Q: What does ωB97M-V/SMD//B3LYP-D4 give for the fifth transition state in the aqueous oxidation of the Ge-Si bond of Ge(SiH3)(OH)2-SiH3 (a cluster model of SiGe) by H2O2 with HF (3 further explicit waters, etchant at 1 mol/L, its parts already together, multistep oxidation; at this point: Ge-O forms and O-O breaks)?
A: The net atomic charge of the germanium centre from intrinsic atomic orbitals is 0.48 e, the IAO-derived partial atomic charge on the Si being displaced is 1.07 e and the WBI of the forming Ge–O bond is 0.20.

Task: estimate the ωB97M-V/SMD//B3LYP-D4 result for the second TS of F⁻-induced Ge–Si bond scission in aqueous GeH2(SiH3)-SiH3 (a molecular model of SiGe) (3 further explicit waters, etchant at 1 mol/L, direct path with no adduct; at this point: H transfer).
Answer: net atomic charge of the germanium centre from intrinsic atomic orbitals 0.66 e and IAO-derived partial atomic charge on the Si being displaced -0.03 e

Task: estimate the ωB97M-V/SMD//B3LYP-D4 result for the second intermediate species formed when an aqueous OH⁻ ion breaks the germanium–silicon bond of the SiGe model compound GeH(SiH3)F-SiH3 (3 further explicit waters, etchant at 1 mol/L, associative path; at this point: with the bond broken and a new group on the center).
Answer: net atomic charge of the germanium centre from intrinsic atomic orbitals 1.06 e and IAO-derived partial atomic charge on the Si being displaced -0.28 e

Task: estimate the ωB97M-V/SMD//B3LYP-D4 result for the fourth intermediate in the aqueous cleavage of the Ge-Si bond of Ge(SiH3)F2-SiH3 (a cluster model of SiGe) by HF2⁻ (3 further explicit waters, etchant at 1 mol/L, associative path; at this point: with the bond broken and a new group on the center).
Answer: net atomic charge of the germanium centre from intrinsic atomic orbitals 1.47 e and IAO-derived partial atomic charge on the Si being displaced -0.27 e